1. orthorhombic MgPb2Sn2Te5 (Imm2): PBEsol elastic Debye temperature 203.9 K